First-principles data

According to DFT (LDA), trigonal Y3GeTe2 in P-3m1, No. 164 has a mean density of states in a window of roughly ±0.4 eV centred on EF of 0.345 states/eV per atom.

At the TM level, TlGeF2Br in P21/m (remark: doubtful: it includes the strain energy of another functional's geometry) shows a formation enthalpy of -1.6 eV per atom.

At the DFT-PBEsol level, Au substituting for Co in La5CoSn in P4/mmm (1 in 4) shows a mean density of states in a window of roughly ±0.4 eV centred on EF of 1.186 states/eV per atom.

According to r2SCAN+SOC, the (001) monoclinic ZrGa2Al3 surface in C2/c, No. 15 (slab thickness = 3.9 Å) has a surface energy per unit area of 1.1 J/m².

At the DFT-r2SCAN level, tetragonal Ag5F4Br in I4/m, No. 87 shows a mean atomic volume of 16 Å3/atom.

According to vdW-DF-C09, Pb_Sn (site 2 of 3) in monoclinic HfSn3S5Se3 in Pm, No. 6 (1-in-9 replacement) has a calculated widest gap in the density of states around EF of 0.320 eV and a calculated occupied-unoccupied gap of 0.320 eV.

According to MS-PBEl, a neutral La vacancy (site 2 of 2) in La2YScO6 in Pm (30-atom cell) has a total magnetic moment per cell of 1.001 μ_B and a max. atomic spin moment ms of 0.541 μ_B.

According to rev-vdW-DF2, neutral Sc_Ga in tetragonal Sc3Co2Ga in P4/mmm, No. 123 (vs. pure elements, 24 atoms/cell) (remark: doubtful: it includes the strain energy of another functional's geometry) has a ΔEf of 2.1 eV.

At the SevenNet-0 (machine-learned potential) level, the (110) tetragonal Ru3Ir2NiAl2 surface in P4/mmm, No. 123 (slab thickness = 7.7 Å) shows a surface energy per unit area of 2.2 J/m².

At the PET-MAD-S 1.6 (machine-learned potential) level, tetragonal Sc5Ru4Rh in P4/mmm, No. 123 shows a mean atomic volume of 16 Å3/atom.

According to r2SCAN+SOC, neutral V_Ag in orthorhombic ScPdAg in Cmcm, No. 63 (cell size N_atoms = 36) has a mean density of states in a window of roughly ±0.4 eV centred on EF of 0.472 states/eV per atom.

According to r2SCAN+D4, a neutral Sb vacancy (site 2 of 2) in In2Al5As5Sb2 in Cm (42-atom cell) has a calculated occupied-unoccupied gap of 0.028 eV.

According to DFT-HSE06, the (100) tetragonal Cs2SnCl3Br surface in I4mm, No. 107 (slab thickness = 11.0 Å) has an average nearest-neighbor distance of 2.953 Å, a separation of the film's two opposite outermost atomic planes of 8.447 Å and a shortest nearest-neighbor distance of 2.574 Å.

At the OFR2 level, neutral V_Y in trigonal YSc4AlN6 in P3m1, No. 156 (vs. pure elements, 48 atoms/cell) (remark: doubtful: it includes the strain energy of another functional's geometry) shows a ΔEf of 8.1 eV.

At the DFT (LDA) level, trigonal MoZnInF6 in P312, No. 149 shows a max. atomic spin moment ms of 2.483 μ_B.

At the DFT-PBEsol level, Sn substituting for Pt in Pt3Al in Pm-3m (1 in 24) shows a substitution energy of -0.3 eV.